Computed values

At the EAM (force field) level, CuZr [Pm-3m, no. 221] (remark: doubtful) shows a ΔE relative to Cm of -90.05 meV atom⁻¹.